{"compound": "a Si dangling bond (backed by three O) with added NH2 near the interface of nitrided SiO2 on Si(001)", "system": "5.9 Å into the amorphous SiO2 from interface 1", "method": "r2SCAN meta-GGA", "remark": "one site in one model; the site was built around H, so may be tight; a lower structure may be missing; not checked against measurements", "E_bind (>0 = bound) relative to free NH2•, charge 0 before and after [eV]": 4.18, "E_b(NH2) relative to the isolated NH2 radical, E_b > 0 if bound, E_F = E_V of Si [eV]": 4.18, "energy released on binding a free NH2 radical, Fermi level at the middle of the Si band gap [eV]": 4.18, "E_b (>0 bound, free NH2 radical reference) with E_F at the CBM of Si [eV]": 4.18}
{"compound": "Ga dangling bond (backed by three N) with added NH2 near the interface of HfO2 on GaN(0001)", "system": "depth 0.7 Å in the GaN, Ga-polar (0001) face against HfO2, interface 1", "method": "HISS", "remark": "one site in one model; the site was built around H, so may be tight; a lower structure may be missing; the passivant also bonds to other atoms; its depth differs with its charge; not checked against measurements", "E_bind (>0 = bound) relative to free NH2•, charge 0 before and after [eV]": 4.39, "binding energy (positive if bound) relative to a free NH2 radical, Fermi level at the VBM of GaN [eV]": 3.32, "binding energy (positive if bound) relative to a free NH2 radical, Fermi level at mid-gap of GaN [eV]": 3.07, "NH2 dissociation energy to the free NH2 radical, Fermi level at the conduction-band edge of GaN [eV]": 4.18}